{"formula": "Ru2Mn2Cu3CaO12", "sg": "Pn-3, cubic", "xc": "r2SCAN", "shear modulus [GPa]": 108, "Young's modulus [GPa]": 277}